DFT results

AuRb₂SbS₄ (space group Pbcm, #57) was studied in r2SCAN+rVV10, where its mean Bader effective charge QB of Rb equals 0.84 e, its mean Bader effective charge QB of Au equals 0.06 e, its mean Bader effective charge QB of Sb equals 1.62 e and its mean Bader effective charge QB of S equals -0.84 e.
Ba2LaAl2Sb4 (space group C2/m) was studied in r2SCAN+rVV10, where its mean Bader effective charge QB of Ba equals 1.30 e, its mean Bader effective charge QB of La equals 1.53 e, its mean Bader effective charge QB of Al equals 1.40 e and its mean Bader effective charge QB of Sb equals -1.73 e.